We ran r2SCAN meta-GGA on TaNbAsN (space group Pc) and found that its average nearest-neighbor distance at the 6-coordinate N site is 2.420 Å.
When TiNbAl₂ (space group P4/mmm, #123) is calculated with r2SCAN meta-GGA, the electronic density of states near the Fermi level (within about 0.2 eV) is 0.554 states/eV per atom, the Fermi velocity averaged over the Fermi surface is 5.107 10⁵ m/s, the G_Hill is 68.96 GPa, the Young's modulus (Voigt–Reuss–Hill average) is 177.5 GPa, the c11 is 176.8 GPa and the c12 is 136.0 GPa.
We ran SevenNet-l3i5 (machine-learned potential) on V₄CoAg (space group P4/mmm, #123) (remark: without LO-TO splitting) and found that its highest Γ-point phonon frequency is 256 cm-1.
We ran r2SCAN meta-GGA on ordered Ba₀.₅Sr₀.₅ZnSi₀.₅Sn₀.₅ (space group P3m1, #156) and found that its electronic density of states near the Fermi level (within about 0.2 eV) is 0.239 states/eV per atom, its ⟨ρλ⟩ (orientational average) is 55.66 10⁻¹⁶ Ω m² and its basal-plane ρλ is 41.37 10⁻¹⁶ Ω m².
We ran r2SCAN meta-GGA on MgCd₂F₆ (space group P3̄1m, #162) and found that its electron effective mass m* is 0.50 m_e.
When CaSc2SnO6 (space group R3) is calculated with r²SCAN+D3(BJ), the directional harmonic mean hole mass ⟨1/m_h*⟩⁻¹ is 2.634 m_e.
We ran GGA-PBEsol on Ca₃Cu₂ (space group Immm, #71) and found that its frequency of the lowest Γ-point optical mode (negative values denote imaginary frequencies) is 72.58 cm-1.
When Pt₃Se₄Te₂ (space group P3m1, #156) is calculated with r²SCAN+D3(BJ), the cell length a is 3.850 Å, the length of lattice vector c is 15.36 Å, the density ρ is 9.740 g cm⁻³, the average nearest-neighbour interatomic distance is 2.574 Å, the shortest Se nearest-neighbour distance is 2.541 Å and the longest Se–neighbour distance in the first coordination sphere is 2.568 Å.
When TaPt (space group Cmcm, #63) is calculated with r2SCAN meta-GGA, the electronic density of states near the Fermi level (within about 0.2 eV) is 0.761 states/eV per atom and the Fermi velocity averaged over the Fermi surface is 3.550 10⁵ m/s.
We ran GGA-PBEsol on Pb₂TeSe₆ (space group C2/m, #12) and found that its mean atomic volume is 26.9 Å^3/atom.
We ran r²SCAN+rVV10 on Lu₂NiZn (space group Fm3̄m, #225) and found that its electronic density of states near the Fermi level (within about 0.2 eV) is 0.505 states/eV per atom and its Fermi velocity averaged over the Fermi surface is 5.392 10⁵ m/s.
When Zr₂MgAl (space group Cmmm, #65) is calculated with N12-SX, the calculated band gap is 0.00 eV.
When B₅N₄Sb (space group I4̄, #82) is calculated with r2SCAN meta-GGA, the calculated direct gap E_g,dir is 3.288 eV.
When Na₂LiAsSe₄ (space group I4̄, #82) is calculated with DFT-LDA, the frequency of the lowest Γ-point optical mode (negative values denote imaginary frequencies) is -39.47 cm-1.
We ran GGA-PBEsol on RbZnSbCl₆ (space group P312, #149) and found that its formation enthalpy is -1.26 eV atom⁻¹.
When BaHCl₂ (space group P2/m, #10) is calculated with GGA-PBEsol, the static dielectric constant is 8.3.